Cr3Si (trichromium silicide) (space group Pm-3n, cubic) by PBEsol+DMFT => largest lasting moment of a d shell in the paramagnet 0.151 μB, largest instantaneous moment of a d shell 1.916 μB, mass enhancement of the quasiparticles 1.242
AgO2Pd (space group P2/m, monoclinic) by PBEsol+DMFT => largest lasting moment of a d shell in the paramagnet 0.045 μB, largest instantaneous moment of a d shell 1.127 μB